| formula | space group | case | functional | result |
|---|---|---|---|---|
| hexagonal BaTl2 | P63/mmc | - | DFT (PBE) | calculated band gap 0.00 eV |
| trigonal Re2S3Te | P3m1 | fixed W2S3Te cell | vdW-DF-C09 | magnetic moment 0.00 μB per atom |
| alpha-GaN | - | [11-20] axis strained uniaxially by +0.5% | PET-OMat-S+D3(BJ) (machine-learned potential) | energy relative to the unstrained cell 0.278 meV/atom; uniaxial stress, positive in tension 1.511 GPa |
| trigonal GeMgN2 | P3m1 | +3% (0001) biaxial strain | r2SCAN meta-GGA | volume 12.5 Å³ per atom |